Computed values

formula & symmetry & theory & result \\
\hline
ordered Na$_{0.5}$Li$_{0.5}$O & No. 187 & DFT (PBEsol) & orientationally averaged electronic relative permittivity ε$_{r}$,∞ 2.787; polarization-averaged long-wavelength refractive index 1.669 \\
Zn$_{6}$Se$_{5}$S & No. 157 & r2SCAN meta-GGA & orientationally averaged electronic relative permittivity ε$_{r}$,∞ 6.154; polarization-averaged long-wavelength refractive index 2.481; optical birefringence (extraordinary minus ordinary) 0.025 \\